First-principles data

formula; symmetry; case; method; result; experiment
ordered CdS₀.₈Se₀.₂; R3m, #160; at 4 GPa; DFT-HSE06; mean atomic volume 25 Å^3/atom; -
InGa2P3; P63mc; -; DFT-r2SCAN; computed minimum vertical band gap 1.291 eV; -
Ta₃W; Cmcm, #63; -; DFT-r2SCAN; mean atomic volume 17 Å^3/atom; -
Ga5PAs4; I-4m2; -; GFN1-xTB (tight binding); "G_Hill 30.76 GPa; aggregate Young's modulus Y (VRH) 78.51 GPa; single-crystal elastic constant C11 104.2 GPa; single-crystal elastic constant C12 27.04 GPa; single-crystal elastic constant C13 43.98 GPa; single-crystal elastic constant C33 87.69 GPa"; -
InSbTe4; C2/m; -; DFT-PBEsol; elastic-constant Debye temperature T_D 125.9 K; -
HfZrTiTeO₅; P1, #1; -; HSE06+D3(BJ); "computed minimum vertical band gap 2.694 eV; directionally averaged hole effective mass (harmonic mean) 1.158 m0"; -
CaLaAgCu; F4̄3m, #216; -; DFT-PBEsol; "DOS near E_F (about ±0.2 eV) 0.731 states/eV per atom; mean carrier speed at the Fermi energy 4.270 10⁵ m/s; G_Hill 22.77 GPa; aggregate Young's modulus Y (VRH) 59.82 GPa; single-crystal elastic constant C11 78.74 GPa; single-crystal elastic constant C12 40.84 GPa"; -
Zn₃BiI₃; Pm, #6; on the lattice of Zn3SbI3; DFT-r2SCAN; computed minimum vertical band gap 0.724 eV; -
niobium(IV) telluride; R3m, #160; -; HSE06+D3(BJ); lowest optical phonon frequency at Γ (imaginary shown as negative) 111.4 cm^-1; -
Zr₄Mo; C2/m, #12; -; EAM (force field); lowest optical phonon frequency at Γ (imaginary shown as negative) 31.10 cm^-1; -
WZ aluminium arsenide; -; -3.6% uniaxial strain along [0001], other dimensions held; DFT-PBEsol; computed bandgap energy 1.3 eV; unstrained AlAs (F-43m): band gap = 2.17 eV (300 K, indirect)
Y2TeS; P63/mmc; -; DFT-PBEsol; "lowest optical phonon frequency at Γ (imaginary shown as negative) 78.13 cm^-1; basal-plane ρ_e-ph at 300 K 19.99 micro-ohm cm; c-axis electron-phonon resistivity at 300 K 50.23 micro-ohm cm; λ_ep 0.132; electronic mean free path at T = 300 K 18.39 nm"; -